First-principles data

The (010) surface of TiTaGe2 (space group Amm2) (4.5 Å film) was studied in GGA-PBEsol, where its workfunction equals 3.62 eV.
the WSiC2(11-20) surface (space group P3m1) (9.3 Å thick film) was studied in GGA-PBE, where its workfunction equals 4.55 eV.
Within RPBE, the K(111) surface (space group Im-3m) (7.6 Å thick film) is found to have a workfunction of 2.16 eV. As measured, K (bcc, Im-3m) has a work function of 2.3 eV (polycrystal, photoelectric).
A (010) slab of titanium selenide TiSe (space group Pnma) (6.8 Å thick film) was studied in GGA-PBE, where its workfunction equals 3.98 eV.